WC gives TlAl2P3 (space group I-4m2) a directional harmonic mean hole mass ⟨1/m_h*⟩⁻¹ of 0.207 m0.

PBEsol predicts that Ca3SeTe2 (space group P-6m2) has a directional harmonic mean hole mass ⟨1/m_h*⟩⁻¹ of 0.426 m0, a VRH shear modulus G of 24.99 GPa, an isotropic Young's modulus in the Voigt–Reuss–Hill (VRH) scheme of 62.76 GPa, an elastic stiffness constant C11 of 72.08 GPa and an elastic stiffness constant C12 of 27.57 GPa.

PBEsol gives InNbC2 (space group P6_3mc) a directional harmonic mean hole mass ⟨1/m_h*⟩⁻¹ of 0.656 m0.

WC predicts that Sr2HfTiO6 (space group Amm2) (+3% shear strain between [001] and [100]) (remark: doubtful) has a directional harmonic mean hole mass ⟨1/m_h*⟩⁻¹ of 1.345 m0.

PBE+D3 gives Bi3SbS6 (space group R3m) a directional harmonic mean hole mass ⟨1/m_h*⟩⁻¹ of 0.325 m0.

RPBE predicts that trigonal LiNbO3 (+0.75% biaxial strain in the (0001) plane) has a directional harmonic mean hole mass ⟨1/m_h*⟩⁻¹ of 2.268 m0, an E_strain of 0.546 meV per atom and a direction-averaged in-plane stress σ_ip (positive for tension) of 1.351 GPa.

PBEsol+U predicts that TiSiO4 (space group F-43m) (remark: doubtful) has a directional harmonic mean hole mass ⟨1/m_h*⟩⁻¹ of 1.651 m0.

RPBE gives SnGeSi2O8 (space group Pmmm) (+0.75% shear strain between [100] and [001]) a directional harmonic mean hole mass ⟨1/m_h*⟩⁻¹ of 1.580 m0.

PW91 gives AlBN2 (space group Cm) (+0.5% biaxial strain in the (001) plane) (remark: doubtful) a directional harmonic mean hole mass ⟨1/m_h*⟩⁻¹ of 0.976 m0.

rev-vdW-DF2 predicts that NbW2ReS8 (space group Pmm2) (-0.8% uniaxial strain along [001]) has a directional harmonic mean hole mass ⟨1/m_h*⟩⁻¹ of 0.770 m0, an E_strain of 0.803 meV per atom and a longitudinal stress in uniaxial tension (+) or compression (−) of -1.724 GPa.

PBEsol predicts that TaSbO5 (space group P2/m) has a directional harmonic mean hole mass ⟨1/m_h*⟩⁻¹ of 1.575 m0.

PBE gives La2YLuO6 (space group P3m1) (remark: doubtful) a directional harmonic mean hole mass ⟨1/m_h*⟩⁻¹ of 3.972 m0.

PBEsol gives CdPbSTe (space group R3m) (on the lattice of CdHgSTe) a directional harmonic mean hole mass ⟨1/m_h*⟩⁻¹ of 0.650 m0.

PBEsol predicts that MgCl2 (space group P4_2/mnm) (+2% biaxial strain in the (001) plane) has a directional harmonic mean hole mass ⟨1/m_h*⟩⁻¹ of 1.657 m0.

r2SCAN+rVV10 predicts that Pb2SnTi3O9 (space group P-3m1) has a directional harmonic mean hole mass ⟨1/m_h*⟩⁻¹ of 0.441 m0.

PBEsol predicts that alpha-Si3N4 (space group P31c) (-0.8% uniaxial strain along [0001]) (remark: doubtful) has a directional harmonic mean hole mass ⟨1/m_h*⟩⁻¹ of 1.326 m0.

LDA gives Ga4Al2SbPAs4 (space group C2) (+1% biaxial strain in the (001) plane) a directional harmonic mean hole mass ⟨1/m_h*⟩⁻¹ of 0.090 m0.

PBEsol gives CdZnP4 (space group F222) a directional harmonic mean hole mass ⟨1/m_h*⟩⁻¹ of 0.848 m0.

TPSS gives h-BN (+1% biaxial strain in the (0001) plane) (remark: doubtful) a directional harmonic mean hole mass ⟨1/m_h*⟩⁻¹ of 0.948 m0.

r2SCAN+D3(BJ) gives K2CdF2Br2 (space group P4/mmm) a directional harmonic mean hole mass ⟨1/m_h*⟩⁻¹ of 0.959 m0.

PW91 gives LiAgP2S6 (space group C2) (-1% biaxial strain in the (010) plane) (remark: doubtful) a directional harmonic mean hole mass ⟨1/m_h*⟩⁻¹ of 0.957 m0.

LDA predicts that SnSi4C5 (space group Imm2) has a directional harmonic mean hole mass ⟨1/m_h*⟩⁻¹ of 0.592 m0.

PBEsol predicts that anatase-type ZrO2 (-2% biaxial strain in the (110) plane) (remark: doubtful) has a directional harmonic mean hole mass ⟨1/m_h*⟩⁻¹ of 1.700 m0.

r2SCAN+rVV10 gives PbSc2TiO6 (space group R32) (at 6 GPa) a directional harmonic mean hole mass ⟨1/m_h*⟩⁻¹ of 3.539 m0.

PBE gives CdMnS2 (space group R-3m) (remark: doubtful: the gap is so narrow that the bands may be inverted) a directional harmonic mean hole mass ⟨1/m_h*⟩⁻¹ of 0.568 m0.

Experimentally, unstrained CdS (wurtzite, P63mc) has a hole mass of 0.8 m_e. LDA gives zinc-blende CdS (space group F-43m) (-1.5% biaxial strain in the (111) plane) a directional harmonic mean hole mass ⟨1/m_h*⟩⁻¹ of 0.237 m0.

r2SCAN predicts that In2TeS (space group Fmmm) (remark: doubtful: the gap is so narrow that the bands may be inverted) has a directional harmonic mean hole mass ⟨1/m_h*⟩⁻¹ of 0.331 m0.

PBEsol gives Li2CdSiTe4 (space group I-4) (+2.25% shear strain between [100] and [001]) a directional harmonic mean hole mass ⟨1/m_h*⟩⁻¹ of 0.417 m0.

PBEsol predicts that YScTa2O8 (space group P2) (+1% biaxial strain in the (001) plane) (remark: doubtful) has a directional harmonic mean hole mass ⟨1/m_h*⟩⁻¹ of 2.788 m0.

mBJ predicts that GaIn3O6 (space group Pm) (+3% uniaxial strain along [100]) (remark: doubtful) has a directional harmonic mean hole mass ⟨1/m_h*⟩⁻¹ of 2.259 m0.

PBE gives InGaAl2N4 (space group P3m1) (-2% biaxial strain in the (0001) plane) a directional harmonic mean hole mass ⟨1/m_h*⟩⁻¹ of 0.642 m0, an E_strain of 11.44 meV per atom and a direction-averaged in-plane stress σ_ip (positive for tension) of -7.679 GPa.

r2SCAN+rVV10 gives GeBi3SbSe7 (space group P3m1) a directional harmonic mean hole mass ⟨1/m_h*⟩⁻¹ of 0.262 m0.